Computed values

At the HSE06 hybrid DFT level, a neutral Si self-interstitial in trigonal SrCaZn2Si2 (space group P-3m1, no. 164) (24-atom cell, from the pure elements) (remark: doubtful: it includes the strain energy of another functional's geometry) shows a formation energy of 2.50 eV. According to DFT-LDA, the (10-11) rhombohedral Nb7Rh6 surface (space group R-3m, no. 166) (4.4 Å film) (remark: doubtful: it includes the strain energy of another functional's geometry) has a surface energy of 3.00 J/m2. According to HSE06 hybrid DFT, K-site Eu in cubic KBaCoH6 (space group F-43m, no. 216) (1 in 8) (remark: doubtful) has a theoretical widest gap near the Fermi level of 2.201 eV, a net spin moment of the cell of 7.25 μB and a largest spin moment on one atom of 6.896 μB. At the r2SCAN meta-GGA level, the (11-20) surface of Ta4SnC2As (space group P-6m2) (4.9 Å film) shows a theoretical band gap of 0.00 eV. According to SevenNet-0 (machine-learned potential), the (001) monoclinic Ta6WC7 surface (space group C2/m, no. 12) (13.9 Å film) has a surface energy of 2.15 J/m2. According to r2SCAN+D3(BJ), a neutral Fe vacancy (10-fold site) in Fe3GeTe2 (space group P63/mmc) (36-atom cell, from the pure elements) (remark: doubtful: it includes the strain energy of another functional's geometry) has a formation energy of 0.81 eV. At the HSE06 hybrid DFT level, the (100) surface of CoPdP (space group P4/nmm) (5.3 Å film) (remark: doubtful: it includes the strain energy of another functional's geometry) shows a surface energy of 1.86 J/m2. According to HSE06 hybrid DFT, tetragonal Au8Sn (space group I4/mmm, no. 139) has a theoretical band gap of 0.00 eV. At the PET-OMat-S (machine-learned potential) level, Si-site Re in orthorhombic MgCu2SiSe4 (space group Pmn21, no. 31) (1 in 4) shows a substitution energy of 2.81 eV. At the sX-LDA level, the (010) orthorhombic Al5PAsSb3 surface (space group Imm2, no. 44) (8.4 Å film) shows a theoretical band gap of 0.97 eV. According to MACE-MPA-0 (machine-learned potential), rhombohedral Pd3PtSe8 (space group R-3, no. 148) has an elastic Debye temperature of 220.3 K. At the r2SCAN meta-GGA level, Cr-site Pb in rhombohedral KCrS2 (space group R3m, no. 160) (1 in 7) shows a lattice constant a of 3.707 Å, a lattice constant c of 21.57 Å, a mean distance from the doped site to its 6 nearest neighbours of 2.745 Å and a change in volume per atom of 4.406 %.